Simulation summary

copper metaborate (space group I4̄2d)
functional: r2SCAN+U
remark: the magnetic order is undecided
largest atom-resolved magnetic moment: 0.73 μB
μ_0M: 0.13 T
energy by which FM order is favored over the best competing order: -3 meV per magnetic atom

Ti₇MnAl₂₄ intermetallic (space group P4/mmm)
functional: r2SCAN meta-GGA
largest atom-resolved magnetic moment: 3.11 μB
μ_0M: 0.00 T
absolute DOS spin polarization at E_F: 0.00 %
energy by which FM order is favored over the best competing order: -27 meV per magnetic atom